Calculated properties

formula, symmetry, method, calculated lowest direct bandgap [eV]
triclinic C40H24N2Ni2O10, P-1, r2SCAN+rVV10, 2.08